DFT results

Within HSE06, HgCaO$_{2}$ (No. 166) is found to have a computed band gap of 3.81 eV.